Computed values

triclinic Hf3Zr3C [P1]; PET-MAD-S 1.6 (machine-learned potential); bulk modulus B: 93 GPa
tetragonal B2AsN [P-4m2], at 8 GPa; GFN1-xTB (tight binding); lowest q = 0 optical phonon frequency ν_opt (minus sign if imaginary): 313.5 cm^-1